PBEsol gives an atomic H adsorbate on the (111)-oriented surface of cubic Pt (space group Fm-3m, no. 225) (unreconstructed, with the B step (close-packed, with a triangular microfacet), on the vicinal (332) surface with terraces 12.8 Å wide, one H per 8.3 Å of step, with H in the terrace's middle, in an hcp hollow, bonded to 3 Pt of the terrace) (remark: not checked against measurements) an energy relative to its best terrace site of 0.04 eV. r2SCAN+rVV10 on rescaled PBEsol geometries gives an atomic F adsorbate on the (100)-oriented surface of cubic Cu (space group Fm-3m, no. 225) (unreconstructed, with the step along [011], on the vicinal (9 -1 1) surface with terraces 11.4 Å wide, one F per 7.6 Å of step, with F at the step, bonded to 2 Cu of the step's edge) (remark: not checked against measurements) an energy relative to its best terrace site of -0.25 eV. r2SCAN+rVV10 on rescaled PBEsol geometries predicts that adsorbed atomic Cl on the (111) surface of Ag (space group Fm-3m) (unreconstructed, with the B step (close-packed, with a triangular microfacet), on the vicinal (332) surface with terraces 13.2 Å wide, one Cl per 8.6 Å of step, with Cl at the step, bonded to 2 Ag of the step's edge) (remark: not checked against measurements) has an energy relative to its best terrace site of -0.11 eV.